Computed values

We ran HSE on substitutional indium on the platinum site in MnP-type PtSi (1/16 substitution) (remark: doubtful) and found that its substitution energy is 4.00 eV.
When substitutional germanium on the silicon site (next to 6 Ti and 3 Zr) in ZrTiSi in P31m (1/9 substitution) is calculated with GGA-PBEsol, the substitution energy is 0.22 eV.
We ran LDA on substitutional phosphorus on the antimony site in SbTe$_{5}$ in P2/m (1/4 substitution) (remark: doubtful: it includes the strain energy of another functional's geometry) and found that its substitution energy is 1.35 eV.
When Cd substituting for Ag in Ag2GeS3 in Cm (1 in 12) is calculated with HSE (remark: doubtful: it includes the strain energy of another functional's geometry), the substitution energy is 0.13 eV.
When S substituting for Cl (site 4 of 4) in W2NCl8 in P-1 (1 in 24) is calculated with r²SCAN+rVV10, the substitution energy is 1.10 eV.
We ran r²SCAN on W substituting for V (9-fold site) in MgV4O10 in Amm2 (1 in 12) (remark: doubtful) and found that its substitution energy is 1.60 eV.
We ran mBEEF on Sr substituting for K (next to 4 F and 2 H) in K2HF in P4/mmm (1 in 16) (remark: doubtful: it includes the strain energy of another functional's geometry) and found that its substitution energy is 1.26 eV.
We ran HSE on Cu substituting for Ni in Ti2Ni2Al in P4/mbm (1 in 12) (remark: doubtful: it includes the strain energy of another functional's geometry) and found that its substitution energy is 0.72 eV.
We ran HSE on Cd substituting for Mg in MgIr2In in Fm-3m (1 in 8) and found that its substitution energy is 1.38 eV.
When substitutional copper on the zinc site in Sc$_{2}$RuZn$_{4}$ in P4/nmm (1/16 substitution) is calculated with BEEF-vdW (remark: doubtful: it includes the strain energy of another functional's geometry), the substitution energy is 0.32 eV.
We ran vdW-DF-cx on substitutional indium on the tin site in K$_{2}$TaSnO$_{6}$ in Fm-3m (1/4 substitution) (remark: doubtful: it includes the strain energy of another functional's geometry) and found that its substitution energy is 2.00 eV.
We ran GGA-PBEsol on Ga substituting for Ti in Ti2C in I41/amd (1 in 16) and found that its substitution energy is 2.06 eV.
We ran HSE on Cl substituting for Te in Sn2STe in Pmc21 (1 in 8) and found that its substitution energy is -0.09 eV.
When substitutional cobalt on the chromium site in Tl$_{2}$Cr$_{2}$PbO$_{8}$ in R-3m (1/4 substitution) is calculated with MS-B86bl (remark: doubtful: it includes the strain energy of another functional's geometry), the substitution energy is 5.43 eV.
When substitutional lithium on the beryllium site in Be$_{2}$Hf in P6/mmm (1/24 substitution) is calculated with r²SCAN, the substitution energy is 1.81 eV.
When Pd substituting for Ir (11-fold site) in Sc2Hf2Ir3 in R-3m (1 in 21) is calculated with GGA-PBEsol, the substitution energy is 0.71 eV.
We ran HSE on substitutional calcium on the strontium site (3-fold site) in Sr$_{5}$Pd$_{2}$In in Fmmm (1/20 substitution) and found that its substitution energy is -0.02 eV.
When Sb substituting for Sn in SrMgAlSn2 in I-4m2 (1 in 10) is calculated with r²SCAN+SOC (remark: doubtful: it includes the strain energy of another functional's geometry), the substitution energy is -0.44 eV.
When substitutional lead on the silicon site in YRe$_{4}$Si$_{2}$ in P4$_{2}$/mnm (1/8 substitution) is calculated with r²SCAN, the substitution energy is 4.02 eV.
We ran PET-OMat-S (machine-learned potential) on substitutional manganese on the nickel site in LaPdNi$_{3}$B in P6/mmm (1/18 substitution) and found that its substitution energy is 0.67 eV.
We ran LDA on Tl substituting for Cd (site 5 of 5) in Cd5Zn5S8Te2 in P1 (1 in 10) (remark: doubtful: it includes the strain energy of another functional's geometry) and found that its substitution energy is 1.44 eV.
We ran mBEEF on P substituting for C (5-fold site) in Mg2C3 in C2/m (1 in 24) (remark: doubtful: it includes the strain energy of another functional's geometry) and found that its substitution energy is 1.21 eV.
When substitutional bismuth on the germanium site (next to 2 Ge and 2 Si) in Sn$_{2}$SiGe$_{3}$ in Pmm2 (1/12 substitution) is calculated with GGA-PBEsol (remark: doubtful), the substitution energy is 0.83 eV.
We ran GGA-PBEsol on substitutional tin on the tellurium site in stannite Cu$_{2}$ZnSiTe$_{4}$ in I-42m (1/16 substitution) and found that its substitution energy is 1.43 eV.
When substitutional silicon on the phosphorus site (site 1 of 2) in BaCoP$_{2}$O$_{7}$ in P-1 (1/12 substitution) is calculated with GGA-PBEsol, the substitution energy is -0.45 eV.
When substitutional scandium on the calcium site in CaMg$_{2}$La in Fm-3m (1/8 substitution) is calculated with HSE, the substitution energy is 0.27 eV.
We ran HSE on substitutional cadmium on the scandium site in NiAs-type ScTe in P6$_{3}$/mmc (1/24 substitution) and found that its substitution energy is 1.88 eV.
When substitutional potassium on the strontium site in SrPdF$_{4}$ in I4/mcm (1/4 substitution) is calculated with r²SCAN+rVV10, the substitution energy is 4.90 eV.
When substitutional antimony on the zirconium site (site 2 of 2) in Mg$_{2}$Zr$_{3}$O$_{8}$ in C2/m (1/6 substitution) is calculated with GGA-PBEsol, the substitution energy is 6.94 eV.
We ran HSE on substitutional hafnium on the scandium site in ScIrAu$_{2}$ in P4/mmm (1/8 substitution) and found that its substitution energy is 0.48 eV.
When O substituting for N (next to 2 In, 3 Sc and 1 Y) in Y3Sc2InN6 in Cm (1 in 12) is calculated with r²SCAN, the substitution energy is -2.74 eV.
When Fe substituting for Se (site 1 of 2) in γ-InSe in R3m (1 in 14) is calculated with rVV10 (remark: doubtful), the substitution energy is 3.63 eV.